DFT results

Within r2SCAN meta-GGA, Mn$_6$Ga$_2$CN [No. 225] is found to have an interband ε2 (3 eV) of 15 and an interband ε2 (5 eV) of 10.